r²SCAN+rVV10 gives the band of the Si-O stretch of O bonded to two Hf and Si (one mode per cell) at the reacting site after the step O-H* + SiMe3(NMe2) → O-SiMe3* + HNMe2 on hydroxyl-terminated monoclinic HfO2(-111) with 2.3 terminal and 2.3 bridged OH per nm² (supercell cross-section 1.3 nm²) (remark: such values missed their lab check in r2SCAN+rVV10; the product may have lower forms) a harmonic wavenumber of 906 cm-1 and a harmonic wavenumber with D in place of H of 895 cm-1.

r²SCAN molecular dynamics predicts that the recoil ejection of AlF2 from the surface of reconstructed F-terminated amorphous Al2O3 (collective outward surface-normal recoil of 22.45 eV on AlF2 with its co-shared ligands, 4 Al-O and 2 F-Al substrate bonds, Al 2.99 Å below the highest atom, 1.11 nm² cell, 0 K, one trajectory) (remark: a learned potential made the glass) has a rise of the AlF2 (at 57.02 fs) of 3.53 Å, a rise of the AlF2 (at 69.46 fs) of 4.07 Å, a rise of the AlF2 (at 80.54 fs) of 4.51 Å, a rise of the AlF2 (at 95.97 fs) of 5.06 Å, a rise of the AlF2 (at 110.27 fs) of 5.55 Å and a rise of the AlF2 (at 124.94 fs) of 6.03 Å.

G0W0@ωB97X-D3(BJ)//ωB97X-D3(BJ) predicts that gaseous W(CF3)Cl5 (name: pentachloro(trifluoromethyl)tungsten) (remark: not checked against measurements) has a binding energy of occupied level 19 (counted from the highest, with levels of like energy grouped) of 23.3 eV, a binding energy of occupied level 20 (counted from the highest, with levels of like energy grouped) of 24.8 eV, a binding energy of occupied level 21 (counted from the highest, with levels of like energy grouped) of 25.6 eV, a binding energy of occupied level 22 (counted from the highest, with levels of like energy grouped) of 26.3 eV, a binding energy of occupied level 23 (counted from the highest, with levels of like energy grouped) of 38.0 eV and a binding energy of occupied level 24 (counted from the highest, with levels of like energy grouped) of 40.6 eV.

r²SCAN+rVV10 gives InMe3 adsorbed on bare 4H-SiC(11-20) (coverage 0.93 × 10¹⁴ cm⁻², molecular state) (remark: partly dissociated, with a bond stretched by over 18%; at best metastable, as a reacted form is lower in r2SCAN+rVV10) a shortest bond from adsorbate In to surface C of 2.10 Å, a shortest bond from adsorbate C to surface Si of 1.91 Å, a largest change in In-C bond length on adsorption of 0.520 Å and a largest change in C-H bond length on adsorption of 0.013 Å.

HSE06 predicts that S_i migration in B4 ZnO (path: the lowest for long-range travel within one plane, charge +2) (remark: a rival form or path lies close; not checked against measurements) has a lowest principal value of the saddle's elastic dipole less the ground state's orientation average (positive if it expands the crystal) of -8.2 eV, a middle principal value of the saddle's elastic dipole less the ground state's orientation average (positive if it expands the crystal) of -5.7 eV and a highest principal value of the saddle's elastic dipole less the ground state's orientation average (positive if it expands the crystal) of -3.3 eV.

HSE06 (partly with r²SCAN force constants) + T-matrix and Boltzmann transport predicts that interstitial Li in C (Fd-3m) (neutral, 1 unpaired electron) (remark: the same calculation in r2SCAN missed its lab check; leaves out scattering by the defect's spin or reorientation; from a small supercell, whose images affect the defect strongly) has a lattice thermal conductivity at 300 K (1e17 defects/cm³) of 2610 W/(m K), a lattice thermal conductivity at 300 K (1e18 defects/cm³) of 2540 W/(m K), a lattice thermal conductivity at 300 K (1e19 defects/cm³) of 2100 W/(m K), a lattice thermal conductivity at 300 K (1e20 defects/cm³) of 1140 W/(m K) and a lattice thermal conductivity at 300 K (1e21 defects/cm³) of 518 W/(m K).

r²SCAN predicts that an ordered alloy with B substituting for 1 of 8 Ga atoms in GaN (P63mc, hexagonal) (hexagonal wurtzite, P3m1-symmetric Ga7BN8 cell with no net charge, stretched along [0001], free of lateral and shear stress) has a strain energy (at 1% tensile strain) of 1.2 meV/atom, a strain energy (at 2.5% tensile strain) of 7.8 meV/atom, a strain energy (at 5% tensile strain) of 30.8 meV/atom, a strain energy (at 6.2% tensile strain) of 47.3 meV/atom, a strain energy (at 7.5% tensile strain) of 66.5 meV/atom and a strain energy (at 8.1% tensile strain) of 76.7 meV/atom.

harmonic transition-state theory on r²SCAN+rVV10//rev-vdW-DF2 predicts that (CH3)2NNH2* → CH3N(CH2)NH2* + H* on acac-precovered Ir(111) (3.1 acac/nm²) (1.61 nm² cell, acac: acetylacetonate) (remark: the same calculation in rev-vdW-DF2 missed its lab check on clean surfaces' barriers; the layer has a lower arrangement that the search missed; the layer rearranges into a higher form than its reference, and a lower one may exist; the search may have missed a lower arrangement of the layer; may be too fast, as any rise to the separated fragments isn't counted) has a log10 of the forward rate constant in s⁻¹ (200 °C) of 3.1, a log10 of the forward rate constant in s⁻¹ (300 °C) of 4.3, a log10 of the forward rate constant in s⁻¹ (400 °C) of 5.2 and a log10 of the reaction probability per collision from the gas (300 °C, if the layer doesn't block it) of -7.7.

r²SCAN+rVV10 gives the reaction Si-O + HCl → Si-Cl + H-O of one molecule with one Si-O bond in ordinary-density a-SiO2 constructed with a bond-switching algorithm (in the pre-reactive complex for attack at Si in 4-fold O coordination, at a typical 1.61 Å bond to a leaving O that links 2 Si at an angle of 146°) (remark: the glass is a bond-switching model) a Bader charge of the attacked Si of 3.27 e, a Bader charge of the leaving O of -1.63 e, a Bader charge of the molecule's Cl of -0.27 e and a Bader charge of the transferred H of 0.29 e.

PBEsol gives the band of the in-plane vibration of H bonded to three Rh (one mode per cell) at the reacting site before the step C5H5* + H* → CpH (earlier: CpH dissociates at a bond to H) on bare rhodium (111) substrate (supercell cross-section 1.0 nm²) (remark: such values missed their lab check in r2SCAN+rVV10) a harmonic wavenumber of 799 cm-1.

r²SCAN predicts that the point defect C_i in zinc-blende InP (at the lowest point of the migration energy curve) (remark: a rival form or path lies close; this method missed its lab check) has a lowest principal value of the elastic dipole (positive if it expands the crystal) (charge +2, Fermi level at the valence band top) of 10.1 eV, a middle principal value of the elastic dipole (positive if it expands the crystal) (charge +2, Fermi level at the valence band top) of 10.4 eV and a highest principal value of the elastic dipole (positive if it expands the crystal) (charge +2, Fermi level at the valence band top) of 10.4 eV.

r²SCAN gives HfO2:(Y,V) in the polar Pca2₁ phase, on 6.25% and 6.25% of cation sites respectively (relaxed lattice parameters and positions (zero stress), one Hf28Y2V2O64 SQS, no configurational averaging) (remark: not checked against measurements) a lattice constant a of 5.301 Å, a lattice constant b of 5.033 Å and a lattice constant c of 5.072 Å.